First-principles data

PBEsol ΔSCF on r2SCAN+rVV10 geometries gives a C atom (bonded to 2 H, C and Al; one of 2 alike) of intact adsorbed AlEt3 on clean (10-10) surface of GaN (areal coverage of 1.01 per square nanometer) (remark: its lab check passed, but had no case like this; at best metastable, as a reacted form is lower) a binding energy Eb of the carbon 1s level with respect to the vacuum level of the surface without adsorbates (calibrated to one measured line) of 288.65 eV.

PBEsol ΔSCF on r2SCAN+rVV10 geometries predicts that a C atom (in C7H10NZr; bonded to 3 H and N) of the adsorbed product of the step O-Zr(C5H5)(NMe2)2* → O-Zr(C5H5)(NMeCH2)* + HNMe2 (earlier: ZrCp(NMe2)3 binds at O-H and loses NMe2 as HNMe2) on hydroxylated monoclinic ZrO2(-111), with 4.5 bridging OH per nm² (coverage 0.75 per nm²) (remark: its lab check passed, but had no case like this; the product may have lower forms) has a binding energy Eb of the carbon 1s level with respect to the vacuum level of the surface without adsorbates (calibrated to one measured line) of 290.04 eV.

r2SCAN ΔSCF on r2SCAN+rVV10 geometries gives a C atom (bonded to 3 H and C; one of 12 alike) of intact adsorbed Hf(OtBu)4 on amorphous Al2O3 bearing 7.2 OH groups per square nanometer (areal coverage of 0.45 per square nanometer) (remark: its lab check passed, but had no case like this; one small patch, and a learned potential made the glass; the surface is metastable, as it has a lower form; partly dissociated, with a bond stretched by over 18%; a bond of the surface opens) a binding energy Eb of the carbon 1s level with respect to the vacuum level of the surface without adsorbates (calibrated to one measured line) of 289.51 eV.

r2SCAN ΔSCF on r2SCAN+rVV10 geometries predicts that a C atom (bonded to O and Cr, and to 3 Ru of the surface; one of 3 alike) of intact adsorbed Cr(CO)6 on adsorbate-free Ru (0001) facet (areal coverage of 0.99 per square nanometer) (remark: its lab check passed, but had no case like this; at best metastable, as a reacted form is lower) has a binding energy of the C 1s photoemission line (zero at the Fermi level, calibrated using one measured line) of 285.22 eV.

PBEsol ΔSCF on r2SCAN+rVV10 geometries predicts that a C atom (bonded to 2 H, C and S) of intact adsorbed BuSH on bare NiSi(010), in the setting Pnma, whose b is the shortest axis (coverage 0.89 per nm²) (remark: its lab check passed, but had no case like this; the thin slab distorts; the surface is metastable, as it has a lower form; at best metastable, as a reacted form is lower) has a binding energy of the C 1s photoemission line (zero at the Fermi level, calibrated using one measured line) of 285.37 eV.

r2SCAN ΔSCF on r2SCAN+rVV10 geometries gives a C atom (in C7H9O3Ru; bonded to 3 H and C) of the adsorbed product of the step O-Ru(EtCp)* + O3 → O-Ru(EtCpO3)* (earlier: Ru(EtCp)(dmpd) binds at O-H and loses dmpd as Hdmpd; dmpd = 2,4-dimethylpentadienyl) on (101) face of alpha-cristobalite SiO2 carrying 4.9 hydroxyls per square nanometre as single silanols (areal coverage of 0.61 per square nanometer) (remark: its lab check passed, but had no case like this; the product may have lower forms) a binding energy Eb of the carbon 1s level with respect to the vacuum level of the surface without adsorbates (calibrated to one measured line) of 289.91 eV.

PBEsol ΔSCF on r2SCAN+rVV10 geometries predicts that a C atom (in C5H2F6O2; bonded to O and 2 C, and to Ge of the surface) of reacted hexafluoroacetylacetone (enol) (inserted into a surface Ge-Si bond) on Si0.5Ge0.5(100) with all dimers as OH–Si–Ge–H, alternating in orientation along the row (areal coverage of 0.82 per square nanometer) (remark: its lab check passed, but had no case like this; one random arrangement of the alloy; other products may be lower) has a binding energy Eb of the carbon 1s level with respect to the vacuum level of the surface without adsorbates (calibrated to one measured line) of 291.16 eV.

RPBE ΔSCF on r2SCAN+rVV10 geometries gives a C atom (in C2H6N; bonded to 3 H and N; one of 2 alike) of the adsorbed product of the step W(NtBu)2(NMe2)2 → W(NtBu)2(NMe2)* + NMe2* on clean (100) surface of TiN (areal coverage of 0.86 per square nanometer) (remark: its lab check passed, but had no case like this; the product may have lower forms; the hole is probably overscreened in this small cell) a binding energy of the C 1s photoemission line (zero at the Fermi level, calibrated using one measured line) of 285.84 eV.

RPBE ΔSCF on r2SCAN+rVV10 geometries gives a C atom (in C4H10AlO; bonded to 3 H and C; one of 2 alike) of the adsorbed product of the step AlMe2(OiPr) → AlMe(OiPr)* + Me* on adsorbate-free W (110) facet (areal coverage of 0.88 per square nanometer) (remark: its lab check passed, but had no case like this; the product may have lower forms) a binding energy of the C 1s photoemission line (zero at the Fermi level, calibrated using one measured line) of 285.00 eV.

PBEsol ΔSCF on r2SCAN+rVV10 geometries gives a C atom (in a molecule with no bond to the surface; bonded to 2 O and C) of intact adsorbed EtCOOH on Si(100)-(2×1) with every dimer capped by one OH and one H, the OH groups aligned on one side of the row (areal coverage of 0.85 per square nanometer) (remark: the surface is metastable, as it has a lower form; at best metastable, as a reacted form is lower; less sure, as electrons probably drifted into a level that the hole pulls down) a binding energy Eb of the carbon 1s level with respect to the vacuum level of the surface without adsorbates (calibrated to one measured line) of 293.34 eV.

HSE06 ΔSCF on r2SCAN+rVV10 geometries predicts that a C atom (in C12H33N4Zr; bonded to 3 H and N; C-N 1.45 Å) of reacted Zr(NEtMe)4 (turned into C12H33N4Zr (with H from the slab, on O)) on β-Si3N4(0001) with 6.0 OH and 6.0 NH per nm² (coverage 0.67 per nm²) (remark: its lab check passed, but had no case like this; the surface is metastable, as it has a lower form; other products may be lower) has a binding energy Eb of the carbon 1s level with respect to the vacuum level of the surface without adsorbates (calibrated to one measured line) of 290.53 eV.

RPBE ΔSCF on r2SCAN+rVV10 geometries gives a C atom (in C6H14NSi; bonded to 3 H and C; one of 4 alike) of reacted SiH3(NiPr2) (split into C6H14NSi (on Ta) and 3 × H (on Ta)) on bare Ta(110) (coverage 0.81 per nm²) (remark: its lab check passed, but had no case like this; other products may be lower; the hole is probably overscreened in this small cell; a charge-transfer final state, so the main line may lie higher) a binding energy of the C 1s photoemission line (zero at the Fermi level, calibrated using one measured line) of 284.73 eV.